wurtzite OZn in #186, Zn vacancy defect, charge +1, spin 3/2, about C3v symmetry, nucleus: O with 3 Zn at 2.00 to 2.01 Å, with the most spin, mean of 3 alike
functional: hybrid DFT (HSE06)
integrated p spin density inside the atomic PAW sphere: 0.672 electrons

alpha-Al2O3 in R-3c, Mg on Al's site next to a vacancy of Al, charge -1, spin 1/2, about C1 symmetry, nucleus: O with 3 Al at 1.86 to 1.92 Å, with the most spin
functional: hybrid DFT (HSE06)
remark: the ground state is unsure
integrated p spin density inside the atomic PAW sphere: 0.645 electrons

monoclinic HfO2 in #14, Mn on the Hf site, charge +2, spin 5/2, about C1 symmetry, nucleus: O with 1 Mn at 1.83 Å and 2 Hf at 2.12 to 2.17 Å, 1.83 Å from the atom with the most spin
functional: hybrid DFT (HSE06)
integrated p spin density inside the atomic PAW sphere: 0.068 electrons

alpha-quartz O2Si, Pt on the Si site, charge +1, spin 1/2, about C2 symmetry, nucleus: O with 2 Si at 1.60 to 1.61 Å, 4.27 Å from the atom with the most spin, mean of 2 alike
functional: hybrid DFT (HSE06)
remark: the ground state is unsure
integrated p spin density inside the atomic PAW sphere: 0.014 electrons

InGaZnO4 in P2/m, Sn on In's site next to a vacancy of Zn, Ga and Zn ordered in rows, charge 0, spin 1/2, on the In site with 6 O at a mean 2.19 Å, about C1 symmetry, nucleus: O with 1 Ga at 1.89 Å and 1 Zn at 1.99 Å, with the most spin
functional: hybrid DFT (HSE06)
remark: this charge is never the stable one
integrated p spin density inside the atomic PAW sphere: 0.691 electrons

beta-N4Si3 in #176, N self-interstitial, charge -2, spin 1/2, about C1 symmetry, nucleus: N with 3 Si at 1.69 to 1.74 Å, 4.23 Å from the atom with the most spin
functional: hybrid DFT (HSE06)
remark: this charge is never the stable one
integrated p spin density inside the atomic PAW sphere: 0.012 electrons

HfZrO4 in Pc, Cu on Hf's site, polar orthorhombic phase, Hf and Zr in alternate (001) planes, charge +1, spin 2, about C1 symmetry, nucleus: O with 1 Cu at 2.04 Å, 1 Zr at 2.38 Å and 1 Hf at 2.39 Å, 2.04 Å from the atom with the most spin, mean of 2 alike
functional: hybrid DFT (HSE06)
remark: this charge is never the stable one; a lower, rearranged state exists
integrated p spin density inside the atomic PAW sphere: 0.787 electrons